| formula | symmetry | system | functional | remark | result | lab value |
|---|---|---|---|---|---|---|
| YMn3Al2Ga2O12 | C2/m, No. 12 | - | HSE06 | not the ground state | density 5.563 g/cm^3; mean nearest-neighbour distance 1.935 Å; a-axis length 10.24 Å; cell length b 7.253 Å; c-axis length 7.252 Å; β (conventional cell) 134.9 deg | - |
| tetragonal cerium dicarbide (110) surface | I4/mmm, No. 139 | 7.9 Å film | r2SCAN | - | computed band-gap energy 0.00 eV | bulk CeC2 (CaC2 type, I4/mmm): band gap = 0 eV (metallic, no gap) |
| Au3Ag | I4/mmm | (100) surface, 6.1 Å film | HSE06 | doubtful | work function Φ 4.74 eV | - |
| Rh7Ga | Fm-3m, No. 225 | In dopant on a Ga site, 1 in 4 | SOGGA11 | - | density of states N(E) averaged over approximately EF ± 0.4 eV 1.109 states/eV per atom | - |
| Pb2CdS3 (100) surface | Imm2, No. 44 | 4.2 Å film | r2SCAN | - | surface energy per unit area 0.24 J/m2 | - |
| Pt2PdSi4 | R-3m | Au substituting for Pt, 1 in 8 | N12 | doubtful: it includes the strain energy of another functional's geometry | ΔE_sub 1.94 eV | - |
| Nb2Pd (101) surface | I4/mcm, No. 140 | 7.9 Å film | PBEsol | - | density of states N(E) averaged over approximately EF ± 0.2 eV 1.140 states/eV per atom | - |
| Sb2Se | P-3m1, No. 164 | Pb dopant on a Sb site (site 3 of 3), 1 in 24 | HSE06+D3(BJ) | doubtful: it includes the strain energy of another functional's geometry | ΔE_sub 0.41 eV | - |
| Sc7SnO12 | C2, No. 5 | far pair | MGGAC | - | computed energy gap between occupied and unoccupied states 2.061 eV | - |
| IrCuZn6 | Pmm2, No. 25 | neutral Ir antisite on the Zn site (site 3 of 4), 32-atom cell, from the pure elements | PBEsol | - | energy of formation 0.22 eV | - |
| TaFeGe | Pnma, No. 62 | - | PBEsol+DMFT | - | computed band-gap energy 0.00 eV | - |
| Hf2Ti2Ni4SiGe3 | Cm, No. 8 | - | HSE06 | - | computed band-gap energy 0.81 eV | - |
| Zr3Pd2In | P4/mmm | (110) surface, 6.6 Å film | PBEsol | - | work function Φ 3.78 eV | - |
| HgBi2 (10-10) surface | P-3m1, No. 164 | 7.8 Å film | r2SCAN+D4 | doubtful | density of states N(E) averaged over approximately EF ± 0.2 eV 0.435 states/eV per atom | - |
| AgGaOS | P2_1/c, No. 14 | - | HSE06 | - | computed min. direct gap 1.885 eV | - |
| Ag2Cu3Al | P2/m, No. 10 | - | MACE-MPA-0 (machine-learned potential) | - | lowest zone-center optical phonon frequency (negative if imaginary) 55.19 cm⁻¹ | - |
| CsKS | P4/nmm | (100) surface, 12.6 Å film | LDA | - | E_vac − E_VBM 3.23 eV | - |
| Sc2N (11-20) surface | P6_3mc, No. 186 | 8.0 Å film | HISS | doubtful: it includes the strain energy of another functional's geometry | surface energy per unit area 1.73 J/m2 | - |
| Cs2KCrBr6 | Fm-3m | - | r2SCAN | - | electron effective mass 1.02 m0 | - |
| cadmium orthostannate (Cd2SnO4) | Pbam, No. 55 | - | GW (G₀W₀@HSE06) | - | computed largest Eg near the Fermi energy 2.209 eV; computed energy gap between occupied and unoccupied states 2.209 eV | - |
| RhMn3Se8 | P-3m1, No. 164 | - | r2SCAN | - | density of states N(E) averaged over approximately EF ± 0.4 eV 0.337 states/eV per atom; near-EF spin polarization 33.69 %; largest local spin magnetic moment μ_spin 3.351 Bohr magnetons | - |
| TaNb2WS8 | Pmm2, No. 25 | - | GAM | - | density of states N(E) averaged over approximately EF ± 0.4 eV 0.534 states/eV per atom | - |
| WVO4 (001) surface | P-42_1m, No. 113 | 11.1 Å film | MACE-MPA-0 (machine-learned potential) | - | surface energy per unit area 1.98 J/m2 | - |
| HfTiTa2Ge2 | I4mm | - | PET-OMat-S (machine-learned potential) | - | formation energy -0.51 eV/atom | - |
| PbCd3Se2Te2 | Pmm2, No. 25 | - | HSE06 | - | a-axis length 4.517 Å; cell length b 4.632 Å; c-axis length 13.28 Å; density 5.720 g/cm^3; mean nearest-neighbour distance 2.762 Å; average distance between Te and its 4 nearest neighbours 2.902 Å | - |
| Mg2Cd4S3Se3 | P3m1 | - | HSE06 | - | computed largest Eg near the Fermi energy 2.037 eV; computed energy gap between occupied and unoccupied states 2.037 eV | - |
| Cs2PdH4 | P4_2/mnm, No. 136 | - | r2SCAN | - | formation energy -0.36 eV/atom | - |
| BiTeSe4 | P-1 | - | HSE06+D3(BJ) | doubtful: it includes the strain energy of another functional's geometry | formation energy 0.02 eV/atom | - |
| ordered AlAs0.75Sb0.25 | P3m1, No. 156 | - | LC-ωPBE | - | computed largest Eg near the Fermi energy 5.663 eV; computed energy gap between occupied and unoccupied states 5.663 eV | - |
| NaLiRaSnSe4 | I-4, No. 82 | - | HSE06 | - | volume 29.4 Å^3/atom | - |
| YMn2GeSi | - | film with its surfaces parallel to the (100) planes, about 8 Å thick, with Fe for the outermost Mn | PBEsol | - | mean nearest-neighbour distance 2.420 Å; thickness t measured between outermost atomic centres 6.080 Å; separation between a replacement atom and the closest atom in the rest of the thin film 2.244 Å | - |
| Mg2CoBr6 | P-31m | sheet, 2 layers | rev-vdW-DF2 | doubtful: the run may have ended in a false, metastable or unconverged electronic or spin state | computed band-gap energy 0.00 eV | - |